Within PET-OMat-S (machine-learned potential), cubic SrNaIn2 in Fm-3m (-2.4% uniaxial strain parallel to [110]) is found to have a strain energy of 1.479 meV per atom and a σ_uniaxial (tensile > 0) of -0.630 GPa.